Simulation summary

WTaAl10 [P312] by PBEsol => lowest optical-branch frequency at the BZ center (negative for an imaginary mode) 112.3 cm-1, phonon contribution to the basal-plane electrical resistivity at room temperature 14.82 μΩ-cm, 300 K lattice-scattering resistivity along c 27.26 μΩ-cm, EPC constant λ 0.176, 300 K electron mean free path 17.17 nm
Zn2Hg2S3Se [P3m1] by PET-OMat-S (machine-learned potential) => lowest optical-branch frequency at the BZ center (negative for an imaginary mode) 24.36 cm-1
HgCa2I4 [R-3m] by LDA => lowest optical-branch frequency at the BZ center (negative for an imaginary mode) 22.18 cm-1
AlBN2 [Pm], ε_biax = +1.2% in the (100) plane by r2SCAN+rVV10 => lowest optical-branch frequency at the BZ center (negative for an imaginary mode) 282.9 cm-1, mean κ_lat (T = 300 K) 67.77 W/(m K), mean κ_lat of the monoisotopic crystal at room temperature 68.59 W/(m K)